DFT results

With PET-OMAD-S (machine-learned potential), we obtain for yttrium titanium aluminum carbide (YTi2AlC) (P4/mmm) (remark: doubtful: the cell and its end members may not have kept one structure) an energy of mixing ΔE_mix (reference states: Y3AlC and Ti3AlC, both in space group Pm-3m) of 131.6 meV per atom.